Compound; Space group; Functional; B0 [GPa]
ordered Mg0.5Hg0.5S0.25Se0.75; P3m1; PET-MAD-S 1.6 (machine-learned potential); 48
CaYSeS; P4mm; SevenNet-0 (machine-learned potential); 66
ordered Hf0.5Ti1.5CN; R-3m; DFT (PBEsol); 273
RbKNaP; P6_3mc; SOGGA; 17